First-principles data

Fe5Si (space group P-3m1), (11-20) surface, 5.9 Å film
functional: PET-OMat-S (machine-learned potential)
surface energy: 2.35 J m⁻²

AlPtLaSi2 (space group I4mm, tetragonal), (100) face, 8.7 Å thick
functional: HSE06
remark: doubtful: it includes the strain energy of another functional's geometry
surface energy: 1.10 J m⁻²

RhMg2 (space group P-62m, hexagonal), (10-10) face, 6.5 Å thick
functional: rev-vdW-DF2
remark: doubtful: it includes the strain energy of another functional's geometry
surface energy: 1.40 J m⁻²

Au3Rb5O2 (space group Pbam, orthorhombic), (100) face, 11.0 Å thick
functional: AM05
remark: doubtful: it includes the strain energy of another functional's geometry
surface energy: 0.28 J m⁻²

ordered Mg0.25Cd0.75Se0.25Te0.75 (space group P3m1, trigonal), (11-20) face, 9.0 Å thick
functional: SevenNet-0 (machine-learned potential)
surface energy: 0.17 J m⁻²

InAg2Au3 (space group P2/m, monoclinic), (001) face, 19.2 Å thick
functional: TM
remark: doubtful: it includes the strain energy of another functional's geometry
surface energy: 1.11 J m⁻²

Zr2Mg (space group C2/m, monoclinic), (10-11) face, 8.2 Å thick
functional: SevenNet-l3i5 (machine-learned potential)
surface energy: 0.81 J m⁻²

Zn8Pd (space group I4/mmm, tetragonal), (100) face, 8.1 Å thick
functional: r2SCAN
surface energy: 1.04 J m⁻²

Ru5WSc4 (space group P4/mmm, tetragonal), (101) face, 12.3 Å thick
functional: OFR2
remark: doubtful: it includes the strain energy of another functional's geometry
surface energy: 2.47 J m⁻²

HgCaBr2 (space group R-3m, rhombohedral), (11-20) face, 14.5 Å thick
functional: PET-OMat-S (machine-learned potential)
surface energy: 0.18 J m⁻²

CoAc4Cl5 (space group Immm, orthorhombic), (100) face, 4.0 Å thick
functional: vdW-DF2
remark: doubtful: it includes the strain energy of another functional's geometry
surface energy: 0.49 J m⁻²

Sc3As2S (space group P-3m1, trigonal), (10-10) face, 6.5 Å thick
functional: optPBE-vdW
remark: doubtful: it includes the strain energy of another functional's geometry
surface energy: 1.87 J m⁻²

La6PS5 (space group C2/m, monoclinic), (010) face, 6.2 Å thick
functional: r²SCAN+SOC
remark: doubtful: it includes the strain energy of another functional's geometry
surface energy: 1.01 J m⁻²

NaScGe2O6 (space group C2/c), (001) surface, 5.3 Å film
functional: BEEF-vdW
remark: doubtful: it includes the strain energy of another functional's geometry
surface energy: 1.10 J m⁻²

Ta2Ti2C3 (space group C2/m, monoclinic), (001) face, 10.4 Å thick
functional: rMS-RPBEl
remark: doubtful: it includes the strain energy of another functional's geometry
surface energy: 2.26 J m⁻²

ordered InP0.25As0.5Sb0.25 (space group I-42m, tetragonal), (100) face, 12.3 Å thick
functional: HISS
remark: doubtful: it includes the strain energy of another functional's geometry
surface energy: 1.10 J m⁻²

Zn2Lu (space group Imma, orthorhombic), (110) face, 5.5 Å thick
functional: HISS
remark: doubtful: it includes the strain energy of another functional's geometry
surface energy: 1.56 J m⁻²

hcp nickel, (10-11) face, 7.5 Å thick
functional: PBEsol
surface energy: 2.41 J m⁻²
experimental value: Ni (Fm-3m): mean surface energy 2.28 J/m²

SnInY4C2 (space group P-6m2, hexagonal), (11-20) face, 8.9 Å thick
functional: BEEF-vdW
remark: doubtful: it includes the strain energy of another functional's geometry
surface energy: 1.18 J m⁻²

Mg3Sc4Cu (space group P4/mmm), (110) surface, 6.9 Å film
functional: MACE-MPA-0 (machine-learned potential)
surface energy: 1.02 J m⁻²

Ag2Al (space group P4/nmm), (100) surface, 5.7 Å film
functional: r²SCAN+SOC
surface energy: 0.91 J m⁻²

AuCu3In (space group Imma), (001) surface, 19.1 Å film
functional: r²SCAN+SOC
remark: doubtful: it includes the strain energy of another functional's geometry
surface energy: 1.25 J m⁻²

In2Ga3As3Sb2 (space group Imm2), (100) surface, 8.5 Å film
functional: PBEsol
surface energy: 0.50 J m⁻²

ZrAu2Al (space group P63/mmc), (10-10) surface, 11.5 Å film
functional: PET-OMat-S (machine-learned potential)
surface energy: 1.54 J m⁻²

bct Sn (space group I4/mmm), (101) surface, 10.3 Å film
functional: HSE06
remark: doubtful: it includes the strain energy of another functional's geometry
surface energy: 0.38 J m⁻²
experimental value: Sn (phase not stated): mean surface energy 0.685 J/m² (at high temperature, zero creep)

Cd4PbTe5 (space group Imm2, orthorhombic), (100) face, 9.2 Å thick
functional: HSE06
surface energy: 0.19 J m⁻²

UPAs (space group P4/nmm, tetragonal), (100) face, 3.8 Å thick
functional: PBEsol
surface energy: 1.39 J m⁻²

La4RuAu (space group C2/c), (110) surface, 13.9 Å film
functional: r²SCAN+SOC
remark: doubtful: it includes the strain energy of another functional's geometry
surface energy: 0.69 J m⁻²

CaY4Pt5 (space group P4/mmm), (101) surface, 6.8 Å film
functional: HSE06
remark: doubtful: it includes the strain energy of another functional's geometry
surface energy: 1.41 J m⁻²

AuPdSrAs2 (space group P4/nmm, tetragonal), (100) face, 8.9 Å thick
functional: r²SCAN+rVV10
surface energy: 0.93 J m⁻²

SrNiIn4 (space group Cmcm), (110) surface, 8.6 Å film
functional: PBEsol
surface energy: 0.92 J m⁻²

Ag3Sc2Mg2 (space group R-3m, rhombohedral), (0001) face, 7.1 Å thick
functional: vdW-DF
remark: doubtful: it includes the strain energy of another functional's geometry
surface energy: 0.67 J m⁻²